Compound	Space group	Functional	Spectral reflectance R(λ) at 450 nm [%]	Spectral reflectance R(λ) at 550 nm [%]	Spectral reflectance R(λ) at 633 nm [%]	Spectral reflectance R(λ) at 650 nm [%]
Y₃Rh₄P₄	Immm, No. 71	DFT-r2SCAN	46	47	45	46
BaLa₂Mg₉	R3̄m, No. 166	DFT-r2SCAN	62	63	68	68
Sc₃Pd₁₂Sb	P4/mmm, No. 123	DFT-r2SCAN	64	57	52	52
Y₆Zn₂Sb	Immm, No. 71	DFT-r2SCAN	44	50	53	53
TiFeIr₄Zn₂	P4/mmm, No. 123	DFT-r2SCAN	58	57	56	57
Pd₂PtGa	P4/mbm, No. 127	DFT-r2SCAN	58	60	60	60
Hf₆PtSn₂	P6̄2m, No. 189	DFT-r2SCAN	49	52	56	56
ScNiRhCu	Pmmm, No. 47	DFT-r2SCAN	62	61	57	57